Calculated properties

Task: estimate the rev-vdW-DF2//r2SCAN+rVV10 result for the reaction Ru(tmm)(CO)3 → Ru(tmm)(CO)2* + CO (Ru(tmm)(CO)3 = tricarbonyl(trimethylenemethane)ruthenium) at a full inhibitor layer of aniline (bound by aniline → aniline*; 3.3 per nm²) on amorphous HfO2 with 6.7 F per nm² (1.19 nm² cell) (remark: not checked against measurements; one patch of a glass that a learned potential made; the slab has a lower form).
Answer: ΔEr for forming the adsorbed products from the non-interacting reactants 1.56 eV and E(separated products) − E(separated reactants) 1.69 eV